[RPBE] grain-boundary diffusion of O in the Σ9 (114)[1-10] symmetric tilt boundary of bcc Nb (remark: the same calculation in r2SCAN missed its lab check): ΔE for moving the solute from its most stable bulk Nb site to the segregation site (negative = downhill) = 0.04 eV